Simulation summary

## monoclinic ordered MgZr0.5Ti0.5O3 (space group P2_1/c, No. 14)
r²SCAN results
remark: doubtful: the cell and its end members may not have kept one structure
alloy formation enthalpy from the Pnma parent compounds MgTiO3 and MgZrO3: 13.81 meV per atom

## triclinic ordered MgZr0.25Ti0.75O3 (space group P-1, No. 2)
MACE-MPA-0 (machine-learned potential) results
remark: doubtful: the cell and its end members may not have kept one structure
alloy formation enthalpy from the Pnma parent compounds MgTiO3 and MgZrO3: 8.491 meV per atom